Calculated properties

rVV10 predicts that C₂H₆Cl₅TaSe (Cmc2₁) (remark: doubtful) has an electron effective mass of 4.29 m_e.